When Co3PtNi2 (I4_1/amd) is calculated with PBEsol, the formation energy is -0.03 eV atom⁻¹.

When Ta2WS5Se (Cm) is calculated with rVV10, the formation energy is -0.99 eV atom⁻¹.

When ZrSnPtS6 (Cm) is calculated with rVV10, the formation energy is -0.86 eV atom⁻¹.

When Mo2Ge3 (C2/m) is calculated with HSE06 (remark: doubtful: it includes the strain energy of another functional's geometry), the formation energy is 0.09 eV atom⁻¹.

When a 2D sheet of LaFI2 (P6_3/mmc) (layer number N = 1) is calculated with SevenNet-0+D3(BJ) (machine-learned potential), the formation energy is -2.61 eV atom⁻¹.

When IrB3 (P-6m2) is calculated with SG4, the formation energy is -0.04 eV atom⁻¹.

When Ta2VMn2Co (Cmcm) is calculated with r2SCAN, the formation energy is -0.06 eV atom⁻¹.

We ran r2SCAN on CaAuBiSe3 (P2_1/m) (remark: doubtful: it includes the strain energy of another functional's geometry) and found that its formation energy is -0.83 eV atom⁻¹.

When K2N2F (C2/m) is calculated with PBEsol, the formation energy is -1.17 eV atom⁻¹.

We ran PBEsol on ordered Cs0.5Rb0.5ZnP (P-3m1) and found that its formation energy is -0.42 eV atom⁻¹.

We ran LDA on Ga2AlAsTeS2 (Cm) (remark: doubtful: it includes the strain energy of another functional's geometry) and found that its formation energy is -0.53 eV atom⁻¹.

We ran LDA on FeCo5 (P-62m) (remark: doubtful: it includes the strain energy of another functional's geometry) and found that its formation energy is 0.04 eV atom⁻¹.

When Sc2PtPd (Fm-3m) is calculated with r2SCAN, the formation energy is -1.15 eV atom⁻¹.

When MnAu6Ag2 (C2/m) is calculated with r2SCAN, the formation energy is -0.15 eV atom⁻¹.

We ran r2SCAN+SOC on Sc5RhPd4 (P4/mmm) (remark: doubtful: it includes the strain energy of another functional's geometry) and found that its formation energy is -0.96 eV atom⁻¹.

We ran rMS-RPBEl on Cr9CoIr2 (Immm) and found that its formation energy is 0.13 eV atom⁻¹.

We ran PET-OMat-S (machine-learned potential) on SrPtAgGa2 (P4/nmm) and found that its formation energy is -0.61 eV atom⁻¹.

We ran MS0 on Cu2VSeS3 (Cm) (remark: doubtful: it includes the strain energy of another functional's geometry) and found that its formation energy is -0.45 eV atom⁻¹.

We ran r2SCAN on Mn4FeNi5 (P2/m) (remark: doubtful: it includes the strain energy of another functional's geometry) and found that its formation energy is 0.20 eV atom⁻¹.

We ran MS1 on BaGdO2 (R-3m) (remark: doubtful: it includes the strain energy of another functional's geometry) and found that its formation energy is -2.80 eV atom⁻¹.

When Pd5PtSn8 (P2/m) is calculated with MACE-MPA-0 (machine-learned potential), the formation energy is -0.45 eV atom⁻¹.

When Hf3Ni2Ge3 (Cmcm) is calculated with PBEsol, the formation energy is -0.78 eV atom⁻¹.

We ran PBEsol+D3(BJ) on Ca2SnS2O2 (Pbam) (remark: doubtful: it includes the strain energy of another functional's geometry) and found that its formation energy is -1.95 eV atom⁻¹.

When VRh (Cmmm) is calculated with HSE06 (remark: doubtful: it includes the strain energy of another functional's geometry), the formation energy is -0.58 eV atom⁻¹.